## MgO(100) with a Cu₃Sn(001) overlayer
r²SCAN+rVV10 results
remark: this method failed a lab check: work of separation
work of separation: 0.497 J/m2